When a neutral Ca atom on Ga's site in H-covered GaN(0001) (H on three top atoms in four, 1.05 nm² cell) is calculated with rev-vdW-DF2//r2SCAN+rVV10 (remark: r2SCAN+rVV10 missed its lab check; includes a rearrangement of the surface; may include the trapping of the dopant's carrier; other bonds change too; the polar slab has an unscreened field), the surface segregation energy from the fifth atomic layer to a covered site (negative if favourable) is -1.67 eV.